Calculated properties

optB88-vdW//rev-vdW-DF2 predicts that AlH(acac)/Ru(0001) (acac: acetylacetonate) (remark: the same calculation in rev-vdW-DF2 missed its lab check) has an E_f (vs. Al(s), CH4(g), H2O(g), H2(g)) of 1.13 eV.
HSE06 on r2SCAN geometries predicts that an O atom (bonded to 2 Ga and 2 Zn; 2.81 Å from the defect) at an O vacancy (charge +2; the missing O was bonded to 1 In and 2 Ga; nearest metals Ga at 2.6 Å, In at 2.7 Å, Ga at 2.8 Å, Zn at 3.3 Å and Ga at 3.3 Å) in amorphous oxide with a metal composition of In:Ga:Zn = 2:1:2 (remark: such values missed their lab check; a learned potential made the glass) has a ¹⁷O quadrupole coupling C_Q (eQV_zz/h) of -2.55 MHz.
ωB97M-V without VV10//ωB97X-D3(BJ) predicts that gaseous HfMe2 (name: dimethylhafnium) (remark: the spin-orbit correction may lower a closed shell slightly too much) has a μ_tot of 0.18 D.
HSE06 on r2SCAN geometries gives a Zn atom (bonded to 4 O at 1.92 to 1.98 Å) in low-density a-InGaZnO4 (ρ = 5.53 g/cm³) (melt-quench model no. 4, without defects) (remark: such values missed their lab check; a learned potential made the glass) a ⁶⁷Zn C_Q of 16.9 MHz.
r2SCAN with HSE06 band edges + a polaron self-interaction correction predicts that a Zn-for-Al substitution in wurtzite aluminum nitride (growth conditions chosen to minimise the dopant's formation energy, chemical potentials of 0 eV (Zn) and -2.23 eV (Al) referenced to the elements) (remark: not checked against measurements) has a defect formation energy ΔH_D,q (q = 0, E_F = E_V) of 2.56 eV.
PBEsol on r2SCAN geometries predicts that Cu_Ni at the (110) APB in nickel monoaluminide (Pm-3m, #221) (R = 1/2[1-11], after in-plane sliding away from the ideal structure) (remark: not checked against measurements) has a ΔE_seg (site adjacent to the fault plane, nearest position, negative = segregation favored) of -0.131 eV.
harmonic transition-state theory on rev-vdW-DF2 predicts that Cl loss from SiH3Cl* to give SiH3* and Cl* on the Si-terminated (111) facet of C54-type TiSi2 already carrying 8.8 Si adatoms per nm² (A = 1.36 nm²) (remark: this method missed its lab check on clean surfaces' barriers) has a lg(k_fwd/s⁻¹) at 200 °C of 5.2, a lg(k_fwd/s⁻¹) at 300 °C of 6.2, a lg(k_fwd/s⁻¹) at 400 °C of 7.0, a log₁₀(k_−1/s⁻¹), reverse step, per site with θ = 1 for each reacting adsorbate, T = 300 °C of 2.4 and a log10 of the probability of reaction per surface impingement from the gas at 300 °C of -6.2.
ωB97M(2)//ωB97M-V predicts that the gas-phase reaction Se(NMe2)2 + H2O → Se(NMe2)(OH) + HNMe2 (remark: not checked against measurements; the barrier from the reactants' complex may be much higher) has a one-step enthalpic barrier at 298 K, measured from the isolated reactants of 145.4 kJ/mol.
r2SCAN meta-GGA predicts that interstitial H (charge -1; with two electrons trapped on metals) in amorphous oxide with a metal composition of In:Ga:Zn = 1:1:2 (remark: not checked against measurements; a learned potential made the glass; without the cell's charged background, about 0.2 eV higher per unit of positive charge; with the core hole its sign may differ; some sites may ionize in a larger cell; some sites aren't minima in HSE06; most sites include a lasting rearrangement of the glass; most sites are probably less stable than at charge +1) has an average over 21 defect sites of the mean initial-state O 1s core-level binding-energy shift of non-hydroxyl O atoms within 4 Å of the defect, relative to the same atoms without the defect of -0.04 eV, an initial-state O 1s core-electron binding energy shift (ΔCEBE) from the same atoms in the defect-free host, averaged over non-hydroxyl O within 4 Å of the defect, minimum of 21 sites sampled of -0.26 eV and an initial-state ΔE_B(O 1s) (mean for non-hydroxyl O within 4 Å of the defect, referenced to the same atoms in the defect-free cell, highest of 21 sites) of 0.14 eV.
rev-vdW-DF2//r2SCAN+rVV10 predicts that the reaction O-H* + SiMe3(NMe2) → O-SiMe3* + HNMe2 (SiMe3(NMe2) = (dimethylamino)trimethylsilane) on a-Al2O3 with an OH site density of 7.2 sites/nm² (supercell area of 1.11 nm²) (remark: not checked against measurements; one patch of a glass that a learned potential made; the slab has a lower form) has a net reaction energy with reactants and products at infinite separation of -0.95 eV.
r2SCAN+rVV10 gives a free-standing ZrO2 slab (parent phase: polar orthorhombic Pca21, orientation: (011), cation layers: 8) (polar axis [001], coverage of 1 H2O per 38 Å² on each face, with 1 H⁺ per 38 Å² shifted from the positive face to the negative face) (remark: not checked against measurements) a cation interlayer distance d_7,8, counted from the positive polar face of 1.659 Å.
scalar-relativistic CCSD(T) gives an isolated neutral P–Pb atom pair (classical trajectories on the repulsive branch of the lowest potential curve found, at the stated c.m. energy) (remark: not checked against measurements) a MTCS at 100 eV of 4.37 Å², a MTCS at 300 eV of 2.69 Å² and a MTCS at 1000 eV of 1.45 Å².
LAK on r2SCAN geometries gives an O atom (bonded to 4 In; 3.98 Å from the defect) at an O vacancy holding one H (charge -1; as H on metal; the missing O was bonded to 2 In and 1 Zn; nearest metals In at 1.7 Å, In at 2.1 Å, Zn at 2.1 Å, In at 3.4 Å and In at 3.5 Å) in amorphous oxide with a metal composition of In:Ga:Zn = 4:2:3 (remark: such values missed their lab check; a learned potential made the glass; metals trap two of the electrons, and in HSE06 such forms are almost never as stable as charge +1; the sign means little, as η is near 1) a ¹⁷O quadrupole coupling C_Q (eQV_zz/h) of 3.09 MHz.
HSE06 on r2SCAN+rVV10 geometries predicts that Ce-substituted HfO2 (monoclinic, P21/c) with a Ce cation fraction of 6.25% (film constrained in plane to the (111) net of the polar phase, biaxially strained by 0%, own lowest-energy orientation, alloy modeled by one Hf30Ce2O64 SQS) (remark: not checked against measurements; the monoclinic phase is strongly distorted) has a theoretical energy gap (counting any defect levels) of 4.2 eV.
optB88-vdW//rev-vdW-DF2 predicts that the reaction Ir(acac)* → Ir* + acac* on Al/Ir-terminated IrAl(110) (acac: acetylacetonate) (remark: this method puts whole depositions too far uphill) has a ΔE of reaction with adsorbates at infinite separation of 0.03 eV.
B2GP-PLYP-D3(BJ)//ωB97X-D3(BJ) gives the gas-phase ion-pair formation e⁻ + Ta(NtBu)Cl3 → TaCl3⁻ + NtBu⁺ (rearranged) + e⁻ (remark: not checked against measurements; the double hybrid and the other functionals disagree; a ground state's spin is unsure) a thermodynamic threshold energy at 0 K of 11.41 eV.